* Lu₂AlGaW₂O₁₂ (P-3, no. 147): r²SCAN static dielectric constant 15.2
* SrNiSeO₆ (P312, no. 149): GGA-PBEsol (remark: doubtful) static dielectric constant 11.2
* RbBe₂F₅ (C2, no. 5), +1.5% shear, axes [010] and [100]: GGA-PBEsol static dielectric constant 5.1
* K₂Li₂ZrTe₄ (C222, no. 21): GGA-PBEsol static dielectric constant 10.9
* Lu2Sc2S3O4 (Amm2): GGA-PBEsol static dielectric constant 21.0
* SrCa₂As₂ (P-3m1, no. 164), biaxially strained by +2.4% in the (0001) plane: GGA-PBEsol static dielectric constant 15.4
* CaSc₂ZrO₆ (R3, no. 146), at 5 gigapascals: r²SCAN static dielectric constant 16.2
* K₂PtS₂ (Cmc2₁, no. 36): r²SCAN static dielectric constant 8.2
* CsLi2SbBr6 (R-3): GGA-PBEsol static dielectric constant 9.5
* Cs2PtS2 (Immm): GGA-PBEsol static dielectric constant 10.0
* SrCaMgAs₂ (Cmc2₁, no. 36): GGA-PBEsol (remark: doubtful) static dielectric constant 17.4
* Sc₂YAl₂N₅ (R3m, no. 160): r2SCAN+D3(BJ) static dielectric constant 40.4
* NaSr₂InI₂Br₄ (P1, no. 1): r2SCAN+D3(BJ) static dielectric constant 8.8
* CsLiS₂ (Imm2, no. 44): GGA-PBEsol static dielectric constant 5.1
* tetragonal scheelite BiVO4 (I41/a): r²SCAN static dielectric constant 74.5; vs measured: BiVO4 (monoclinic scheelite): static permittivity 68 (ceramic, at microwave frequency)
* Ba₃SrCl₄Br₄ (I4mm, no. 107): r²SCAN static dielectric constant 7.6
* Mg₂ZnO₃ (Cc, no. 9), (001) plane strained biaxially by +2.4%, remaining dimensions unchanged: GGA-PBEsol static dielectric constant 7.6
* Cs₂SbOF₅ (I4mm, no. 107): GGA-PBEsol static dielectric constant 6.6
* CsTl₂NbTe₄ (I-42m, no. 121): GGA-PBEsol static dielectric constant 16.0
* MgHfO₃ (R-3, no. 148), keeping the CdHfO₃ lattice: r²SCAN static dielectric constant 25.5
* Sr3Ca3GeO8 (C2/m), +3% biaxial strain in the (001) plane: GGA-PBEsol static dielectric constant 22.3
* Ga₃GeCN₃ (Pm, no. 6), keeping the Ga₃SiCN₃ lattice: GGA-PBEsol static dielectric constant 10.3
* SrTiF₆ (R-3m, no. 166), biaxially strained by -0.75% in the (0001) plane: GGA-PBEsol static dielectric constant 20.0
* Cs2LiTlCl6 (Fm-3m), +1.5% biaxial strain in the (001) plane, other dimensions held: r²SCAN static dielectric constant 23.4
* Na₂LiAlH₆ (Fm-3m, no. 225): GGA-PBEsol static dielectric constant 12.3
* KNaBa2Br6 (R3), +1.5% biaxial strain in the (0001) plane: GGA-PBEsol static dielectric constant 6.4
* CsPb₂F₅ (I4/mmm, no. 139), uniaxially strained by +1.6% along [100]: GGA-PBEsol static dielectric constant 21.3
* CdB₂GeO₆ (R-3, no. 148): GGA-PBEsol static dielectric constant 10.0
* ScCa₂BiO₆ (R3, no. 146): GGA-PBEsol static dielectric constant 17.2
* Cs₃TeO₄H (P-43m, no. 215): GGA-PBEsol (remark: doubtful) static dielectric constant 7.3
* ZnInGaS3Te (P1): r²SCAN static dielectric constant 9.7
* NaGaSe₂ (I-42d, no. 122): GGA-PBEsol static dielectric constant 9.5